First-principles data

trigonal Ge$_2$SiC (space group P3m1, no. 156), $\mathrm{P_{Si}}$, substitution level 1/9
functional: PET-OMat-S (machine-learned potential)
substitution energy: -0.12 eV

trigonal InSc$_5$N$_5$Sb (space group P3m1, no. 156), $\mathrm{Mg_{Sc}}$ (site 5 of 5), substitution level 1/15
functional: MACE-MPA-0 (machine-learned potential)
remark: doubtful: it relaxed to a cell whose proportions differ from the given one's by over 8%
substitution energy: 2.42 eV

MoAl5 (space group R-3c), Cr substituting for Mo, 1 in 8
functional: r2SCAN
substitution energy: 1.24 eV

trigonal ordered In$_{0.5}$Ga$_{0.5}$Se$_{0.5}$Te$_{0.5}$ (space group P3m1, no. 156), $\mathrm{As_{Se}}$ (next to 3 In), substitution level 1/8
functional: PBE+D3(BJ)
substitution energy: 1.40 eV

trigonal CdZn$_5$S$_6$ (space group P3m1, no. 156), $\mathrm{Br_{S}}$ (site 1 of 6), substitution level 1/18
functional: vdW-DF-cx
remark: doubtful: it includes the strain energy of another functional's geometry
substitution energy: 1.77 eV

rhombohedral ordered AlAs$_{0.5}$Sb$_{0.5}$ (space group R3m, no. 160), $\mathrm{Sn_{Sb}}$, substitution level 1/7
functional: PET-OMAD-S (machine-learned potential)
substitution energy: 1.15 eV

trigonal ordered Sn$_{0.0625}$Ge$_{0.9375}$ (space group P3m1, no. 156), $\mathrm{Al_{Ge}}$ (site 5 of 15), substitution level 1/45
functional: r2SCAN+D3(BJ)
remark: doubtful: it includes the strain energy of another functional's geometry
substitution energy: 0.17 eV

Cu4SeTe3 (space group P-6m2), As substituting for Te (site 1 of 2), 1 in 12
functional: PBE
remark: doubtful: it includes the strain energy of another functional's geometry
substitution energy: 0.11 eV

trigonal HfSe$_2$ (space group P$\bar{3}$m1, no. 164), $\mathrm{Cl_{Se}}$, doped at 1 in 18, biaxially strained by -0.75% in the (0001) plane
functional: rev-vdW-DF2
remark: doubtful: it includes the strain energy of another functional's geometry
substitution energy: -0.71 eV

rhombohedral SbBr$_3$ (space group R$\bar{3}$, no. 148), $\mathrm{Pb_{Sb}}$, substitution level 1/8
functional: PBE+D3(BJ)
substitution energy: 0.09 eV

NbAsP (space group C2/m), Se substituting for P, 1 in 12
functional: LDA
remark: doubtful: it includes the strain energy of another functional's geometry
substitution energy: 0.07 eV

A15 Zr$_3$Au (space group Pm$\bar{3}$n, no. 223), $\mathrm{Ni_{Au}}$, substitution level 1/8
functional: PBEsol
substitution energy: 1.36 eV

tetragonal Mo$_3$B$_2$ (space group P4/mbm, no. 127), $\mathrm{Ga_{B}}$, substitution level 1/12
functional: PBE
substitution energy: 2.13 eV

hexagonal Mg$_2$Pd$_3$O$_8$ (space group P6$_3$mc, no. 186), $\mathrm{Ir_{Pd}}$, substitution level 1/6
functional: MACE-MPA-0 (machine-learned potential)
substitution energy: -1.01 eV

rhombohedral MgSiN$_2$ (space group R$\bar{3}$m, no. 166), $\mathrm{Au_{Mg}}$, substitution level 1/7
functional: PBE+D3
substitution energy: 6.89 eV

MnNiTi2O6 (manganese nickel titanium oxide) (space group R3, rhombohedral), Ga substituting for Ti (Ga_{Ti}) (site 1 of 2), site fraction 1/8
functional: PBEsol
remark: not the ground state
substitution energy: 3.84 eV

SnSi3Ge4 (space group P3m1), As substituting for Ge (site 2 of 4), 1 in 16
functional: SevenNet-l3i5 (machine-learned potential)
substitution energy: 0.03 eV

β-Si3N4 (space group P63/m), Ga substituting for Si, 1 in 12
functional: PW91
remark: doubtful: it includes the strain energy of another functional's geometry
substitution energy: 3.36 eV

face-centered cubic Ir, $\mathrm{Pd_{Ir}}$, substitution level 1/27
functional: PET-OMat-S (machine-learned potential)
substitution energy: 0.42 eV

GeBi$_2$S$_2$Te$_2$, $\mathrm{Br_{S}}$ (6-fold site) in a sheet, substitution level 1/8
functional: PBEsol
substitution energy: 0.36 eV

Li2TaNbO6 (space group R3), Pt substituting for Li (site 1 of 2), 1 in 8
functional: PET-OMat-S (machine-learned potential)
substitution energy: 6.38 eV

hcp Al (space group P6$_3$/mmc, no. 194), $\mathrm{Mn_{Al}}$, substitution level 1/48
functional: PBEsol
substitution energy: -0.10 eV

tetragonal ordered In$_{0.8}$Al$_{0.2}$P (space group I$\bar{4}$, no. 82), $\mathrm{As_{P}}$ (next to 4 In), substitution level 1/15
functional: WC
remark: doubtful: it includes the strain energy of another functional's geometry
substitution energy: 0.03 eV

trigonal Cd$_3$Zn$_3$S$_5$Te (space group P3m1, no. 156), $\mathrm{Ga_{Zn}}$ (site 1 of 3), substitution level 1/9
functional: PBE+D3(BJ)
remark: doubtful: it includes the strain energy of another functional's geometry
substitution energy: 1.14 eV

trigonal CuGaSe$_2$ (space group P3m1, no. 156), $\mathrm{Sn_{Ga}}$, substitution level 1/9
functional: PBE+D3(BJ)
remark: doubtful: it includes the strain energy of another functional's geometry
substitution energy: 0.59 eV

trigonal Li$_5$In$_4$ (space group P$\bar{3}$m1, no. 164), $\mathrm{Pb_{In}}$ (next to 3 In and 11 Li), substitution level 1/16
functional: PET-MAD-S 1.6 (machine-learned potential)
substitution energy: 0.27 eV

Hf$_2$CSn MAX phase, $\mathrm{Ga_{Sn}}$, substitution level 1/8
functional: r2SCAN
substitution energy: -0.23 eV

trigonal ordered In$_{0.5}$Ga$_{0.5}$Se (space group P$\bar{3}$m1, no. 164), $\mathrm{Zn_{Ga}}$, doped at 1 in 8, biaxially strained by -1.2% in the (0001) plane
functional: PBE+D3(BJ)
remark: doubtful
substitution energy: 0.58 eV

cubic In (space group Im$\bar{3}$m, no. 229), $\mathrm{Cd_{In}}$, substitution level 1/32
functional: PBEsol
remark: doubtful
substitution energy: 0.00 eV

cubic ZrCu$_2$Cd (space group Fm$\bar{3}$m, no. 225), $\mathrm{Pd_{Cu}}$, substitution level 1/16
functional: PBE
substitution energy: -0.71 eV

rhombohedral ordered Hf$_{0.5}$Ti$_{0.5}$C (space group R$\bar{3}$m, no. 166), $\mathrm{B_{C}}$, substitution level 1/14
functional: MACE-MPA-0 (machine-learned potential)
substitution energy: 1.38 eV

trigonal Al$_2$GaP$_3$ (space group P3m1, no. 156), $\mathrm{Pb_{Al}}$ (site 2 of 2), substitution level 1/8
functional: MS2
remark: doubtful: it includes the strain energy of another functional's geometry
substitution energy: 3.14 eV